1. OsAl (space group Pm-3m), randomly placed Os atoms on Al sites, 6.1 per 100 lattice sites, or 12% of the Al sites, begun with parallel moments: PBEsol (remark: relaxed without spin) root-mean-square displacement of the atoms from their lattice sites 0.08 Å, largest principal strain against the perfect crystal at equal volume (in any cell, uncertain by up to 2 points) 0.6 %
2. CuAl (space group C2/m), randomly placed Cl atoms on Cu sites, 6.0 per 100 lattice sites, or 12% of the Cu sites: PBEsol (remark: the lattice partly rebuilt itself on relaxing) root-mean-square displacement of the atoms from their lattice sites 0.48 Å, largest principal strain against the perfect crystal at equal volume (in any cell, uncertain by up to 2 points) 2.1 %
3. Al3Zr (space group I4/mmm), randomly placed interstitial F atoms, D023 structure, 5.8 per 100 lattice sites: PBEsol root-mean-square displacement of the atoms from their lattice sites 0.15 Å, largest principal strain against the perfect crystal at equal volume (in any cell, uncertain by up to 2 points) 0.4 %, mean number of Al neighbors of an interstitial 2.1, mean number of Zr neighbors of an interstitial 0.9
4. NiAl (nickel monoaluminide) (space group No. 221), V randomly substituted for Al, 6% of Al sites or 2.8 defects per 100 total sites, initial magnetic moments parallel: PBEsol root-mean-square displacement of the atoms from their lattice sites 0.02 Å, largest principal strain against the perfect crystal at equal volume (in any cell, uncertain by up to 2 points) 0.3 %
5. Al$_{3}$Ru$_{2}$ (space group No. 139), randomly distributed C interstitials, concentration of 6.0 per 100 host sites: PBEsol root-mean-square displacement of the atoms from their lattice sites 0.15 Å, largest principal strain against the perfect crystal at equal volume (in any cell, uncertain by up to 2 points) 1.4 %, mean number of Al neighbors of an interstitial 2, mean number of Ru neighbors of an interstitial 4
6. Ni$_{3}$Al (trinickel aluminide) (space group No. 221), randomly distributed Ni vacancies, 16% of Ni sites or 12.0 defects per 100 total sites, initial magnetic moments parallel: PBEsol (remark: a cell changed shape, which a film might not allow) root-mean-square displacement of the atoms from their lattice sites 0.14 Å, largest principal strain against the perfect crystal at equal volume (in any cell, uncertain by up to 2 points) 3.9 %